Computed values

Task: estimate the r²SCAN+rVV10 result for Cu₂NiWS₆ in P2/c.
Answer: largest atomic magnetic moment 1.07 μ_B, μ_0M_s 0.00 T, magnitude of the spin polarisation of the Fermi-level density of states 0.00 % and ferromagnetic stabilization energy relative to the lowest competing magnetic order -27 meV per magnetic atom

Task: estimate the r²SCAN+rVV10 result for NbTeF₂ in C2/m.
Answer: largest atomic magnetic moment 0.51 μ_B, μ_0M_s 0.00 T and ferromagnetic stabilization energy relative to the lowest competing magnetic order -1 meV per magnetic atom

Task: estimate the DFT-r2SCAN result for Fe2GaAl in I4/mmm.
Answer: largest atomic magnetic moment 2.47 μ_B, μ_0M_s 0.00 T, magnitude of the spin polarisation of the Fermi-level density of states 0.00 % and ferromagnetic stabilization energy relative to the lowest competing magnetic order -123.6 meV per magnetic atom

Task: estimate the DFT-r2SCAN result for CsV₂CTe₂ in P4/mmm (remark: the magnetic order is undecided).
Answer: largest atomic magnetic moment 1.44 μ_B, μ_0M_s 0.00 T, magnitude of the spin polarisation of the Fermi-level density of states 0.00 % and ferromagnetic stabilization energy relative to the lowest competing magnetic order -1 meV per magnetic atom